Within one-shot HSE06 on r²SCAN+rVV10 orbitals and geometries, an antipolar Pbca Hf₀.₅Zr₀.₅O₂ (001) slab in vacuum (6 cation layers) (Miller indices referred to a 10.0 × 5.2 × 5.1 Å cell, alternating Hf and Zr planes, 2 HF adsorbed per 53 Å² cell on each surface) (remark: not checked against measurements; the bare film is only metastable) is found to have an energy change from the bare film (per HF taken up, negative if favorable) of -2.721 eV. Within one-shot HSE06 on r²SCAN+rVV10 orbitals and geometries, a free-standing (101) slab of polar orthorhombic (Pca21) HfO₂ with 8 cation layers (1 N on O sites at the positive face and as many added H⁺ at the negative face per 36 Å² cell, polar c axis) (remark: not checked against measurements; the bare film is only metastable) is found to have an energy change from the bare film (per pair of charges put on the faces, taking up NH3 and giving off H2O, negative if favorable) of -0.055 eV. Within LDA on r²SCAN+rVV10 geometries, a free-standing (100) slab of polar orthorhombic (Pca21) ZrO₂ with 6 cation layers (polar along c, peroxide formed by adding 1 O to each face of the 26 Å² cell) (remark: not checked against measurements; the bare film is only metastable; it may have no barrier to the lower form; only metastable) is found to have an energy change from the bare film (per O added as a peroxide, taking up O2, negative if favorable) of -0.417 eV.